First-principles data

triclinic Mo₆TiS₈ (P1); r2SCAN; E_form -0.91 eV/atom